Computed values

With PBEsol ΔSCF on r2SCAN+rVV10 geometries, we obtain for a surface Mo atom (bonded to 10 Mo, and to N of the adsorbate; 0.1 Å above the adsorbate-free surface's top heavy atom) beside intact adsorbed MeNH2 on bare Mo(110) (coverage 0.89 per nm²) (remark: its lab check passed, but had no case like this) a core-level Mo 3d5/2 binding energy (from the Fermi level, calibrated to one measured line) of 227.82 eV and a core-level Mo 3d5/2 binding-energy shift (relative to the substrate's own line) of -0.08 eV.